Computed values

formula & system & functional & shortest Cu-Ru distance [Å] & Bader charge of the Cu solute [e] & expansion normal to the boundary, relative to the clean one [Å] \\
\hline
Cu at the (10-12)[1-210] symmetric tilt grain boundary in hcp Ru & substituting for Ru, 1.46 solute atoms per nm² & r²SCAN & 2.52 & 0.03 & -0.04 \\